DFT (r2SCAN) predicts that BaMo₂Se₃W [P2₁/m, no. 11] has an average distance from Mo to its 10 nearest neighbors of 2.705 angstrom and an average distance from W to its 10 nearest neighbors of 2.703 angstrom.